1. YbPSe4 in P-1: r²SCAN+rVV10 heat of formation -0.85 eV/atom
2. Y5Sb4Se in I4/mmm: r²SCAN+rVV10 heat of formation -1.54 eV/atom
3. ZrIrPdCu in Pmmm: DFT-r2SCAN heat of formation -0.62 eV/atom
4. Ca2Lu2Sn2O in I4/mmm: DFT-r2SCAN heat of formation -1.53 eV/atom
5. Na2ZnU2(C2O4)6·4H2O in P-1: r²SCAN+U heat of formation -1.59 eV/atom
6. AgBi2IrO6 in R3: DFT-r2SCAN heat of formation -0.91 eV/atom
7. C8H12Br4 in P21/c: r²SCAN+rVV10 heat of formation -0.10 eV/atom
8. C15H21NO3 in P21: r²SCAN+rVV10 heat of formation -0.19 eV/atom
9. ordered Ba0.25Sr0.75Mg2 in R3m: DFT-r2SCAN heat of formation -0.10 eV/atom
10. PtRh3Se8 in C2/m: r²SCAN+rVV10 heat of formation -0.46 eV/atom
11. La6N3S4Cl in Pnma: DFT-r2SCAN heat of formation -2.21 eV/atom
12. NaGaI2 in P4/mmm: r²SCAN+rVV10 heat of formation -0.87 eV/atom
13. CsK2ZrCl8 in P2/m: r²SCAN+rVV10 heat of formation -2.13 eV/atom
14. RbPaTe2Cl in P21/m: r²SCAN+rVV10 heat of formation -1.52 eV/atom
15. Cs2Bi(CO3)2 in C2/m: DFT-r2SCAN heat of formation -1.59 eV/atom
16. ReGaGe in I4mm: DFT-r2SCAN heat of formation -0.04 eV/atom
17. K4Nb2S11 in Pca21: r²SCAN+rVV10 heat of formation -1.08 eV/atom
18. BaNi2Zn9 in I41/amd: DFT-r2SCAN heat of formation -0.22 eV/atom
19. La5Pb3C in P63/mcm: DFT-r2SCAN heat of formation -0.70 eV/atom
20. CaMg2Au4Ga in R-3m: DFT-r2SCAN heat of formation -0.53 eV/atom
21. BaThN2 in P63/mmc: DFT-r2SCAN heat of formation -1.43 eV/atom
22. PdCu3Zn4 in P4/mmm: DFT-r2SCAN heat of formation -0.22 eV/atom
23. Ba2YO3F in P4/nmm: DFT-r2SCAN heat of formation -3.47 eV/atom
24. La4IrPt3 in Pmm2: DFT-r2SCAN heat of formation -1.15 eV/atom